Calculated properties

Bi8PtSi7O28 (P1, triclinic) by DFT-HSE06 => calculated band gap 1.49 eV
ZnAlSbTe (P3m1), (11-20) surface by r²SCAN+rVV10 => surface energy 0.61 J/m²
KAgSn (I4/mmm, tetragonal) by r²SCAN+rVV10 => elongation of the equilibrium shape 1, flatness of the equilibrium shape 2.49, share of the equilibrium shape on its main form of face 56 %, mean surface energy of the equilibrium shape 0.376 J/m², formation energy of a 5 nm particle -0.088 eV per atom, sphericity of the equilibrium shape 0.79
CuIn2AsTe2 (I-4m2), (116) surface by r²SCAN+rVV10 => semilocal ionisation energy 4.74 eV, semilocal electron affinity 4.46 eV
DyMoO4Br (010) (P-1, triclinic) by DFT-r2SCAN => adsorption energy of whole H2 in r2SCAN -0.15 eV
barium pyrovanadate (P-1, triclinic) by DFT-HSE06 => net moment 0.00 μB per atom
AgGaCr4S8 (F-43m, cubic) by DFT-HSE06 => calculated least direct gap 1.81 eV
ScTaN2 (P6_3/mmc, hexagonal), interstitial Li by DFT-r2SCAN => binding energy of one added Li atom -5.05 eV, voltage for one added Li atom -5.05 V, volume that one added Li atom takes up 6.6 Å³, change of the cell's net moment with one Li atom added 0.00 μB
HgBeS2 (I-42d) by DFT-HSE06 => calculated band gap 2.53 eV
La4Rh2Br3 (P-3m1, trigonal) by r²SCAN+rVV10 => barrier to sliding 1.15 meV/Å², barrier to sliding, at the harder gap if there are two 1.15 meV/Å²
zinc tin arsenide (P-4m2, tetragonal) by r²SCAN+rVV10 => shear modulus 36 GPa, Young's modulus 91 GPa [measured: ZnSnAs2 (I-42d): Young's modulus 97.7 GPa]
Ti8Nb4Ge8H (Pm, monoclinic), no spin by DFT-r2SCAN => energy of formation -0.68 eV per atom
Y4MgGa12 (Im-3m, cubic) by r²SCAN+rVV10, Reuss's bound at 300 K => Reuss bulk modulus at 300 K by r2SCAN 72.7 GPa
La2MgO2Se2 (P-4m2, tetragonal), Ca at the La position by r²SCAN, against HSE06's band edges => defect's deepest level, from the nearer band edge 0.55 eV, defect's acceptor level, above the valence-band top 0.55 eV
CuGeAsS (R3m, rhombohedral) by DFT-HSE06 => calculated least direct gap 0.39 eV, calculated band gap with spin-orbit coupling 0.39 eV
Zn2V4O9 (C2/c, monoclinic) by r²SCAN+U => shear modulus 50 GPa, Young's modulus 130 GPa